Computed values

η-TiNi3 (space group P63/mmc) / r²SCAN / shear modulus 108 GPa / Young's modulus 277 GPa
GaPt (space group P6$_3$/mmc) / r²SCAN / shear modulus 11 GPa / Young's modulus 33 GPa
AgSbSeTe (space group P3m1) / r2SCAN+rVV10 / shear modulus 13 GPa / Young's modulus 37 GPa
Co2Pd3 (space group P4132) / r²SCAN / shear modulus 59 GPa / Young's modulus 159 GPa
RhSF (space group P63mc) / r²SCAN / shear modulus 22 GPa / Young's modulus 56 GPa
Fe$_2$Mo$_3$ (space group P4/m) / r²SCAN / shear modulus 68 GPa / Young's modulus 184 GPa
ClH$_2$O$_2$Y (space group P2$_1$/m) / r2SCAN+rVV10 / shear modulus 29 GPa / Young's modulus 75 GPa
Mn$_3$RuSi (space group P2$_1$2$_1$2$_1$) / r²SCAN / shear modulus 80 GPa / Young's modulus 201 GPa
NaGaH$_4$ (sodium tetrahydridogallate) (space group P2$_1$/c) / r²SCAN / shear modulus 20 GPa / Young's modulus 50 GPa
HfLa$_3$LiO$_9$Ti (space group P-1) / r²SCAN / shear modulus 75 GPa / Young's modulus 187 GPa
Mn$_4$PtRh$_3$ (space group R-3m) / r²SCAN / shear modulus 82 GPa / Young's modulus 213 GPa
GdMnO$_6$RhSr (space group P2$_1$) / r2SCAN+U / shear modulus 84 GPa / Young's modulus 217 GPa
Sr2VO4 (space group I4/mmm) / r2SCAN+U / shear modulus 78 GPa / Young's modulus 196 GPa
FeAsO$_4$ (iron(III) arsenate) (space group I4$_1$md) / r2SCAN+U / shear modulus 105 GPa / Young's modulus 269 GPa
Nb$_3$Te$_4$V$_2$ (space group Cm) / r²SCAN / shear modulus 29 GPa / Young's modulus 73 GPa
FeMg$_2$O$_6$Re (space group R3) / r2SCAN+U / shear modulus 73 GPa / Young's modulus 194 GPa
Fr$_2$PtSb$_2$ (space group Cmcm) / r²SCAN / shear modulus 6 GPa / Young's modulus 16 GPa
superfluorous phase B (F$_4$Mg$_{10}$O$_{14}$Si$_3$) / r²SCAN / shear modulus 99 GPa / Young's modulus 245 GPa
Ti6C (space group R-3) / r²SCAN / shear modulus 69 GPa / Young's modulus 177 GPa
Cu2CrVO4 (space group P2/m) / r²SCAN / shear modulus 54 GPa / Young's modulus 147 GPa
Rh$_2$Ti$_3$ (space group P4/mmm) / r²SCAN / shear modulus 37 GPa / Young's modulus 105 GPa
FeO$_3$Rh (space group P6$_3$/mmc) / r2SCAN+U / shear modulus 83 GPa / Young's modulus 221 GPa
Ag$_2$Cd$_5$O$_8$Sn (space group I4/mmm) / r²SCAN / shear modulus 28 GPa / Young's modulus 78 GPa
SrCaFe3RuSi4 (space group P4/nmm) / r²SCAN / shear modulus 55 GPa / Young's modulus 135 GPa